Within DFT-LDA, the point defect Zr_{Sn} in rock-salt tin monotelluride (sublattice concentration 1/16) (remark: doubtful: it includes the strain energy of another functional's geometry) is found to have a substitution energy E_sub of 0.02 eV.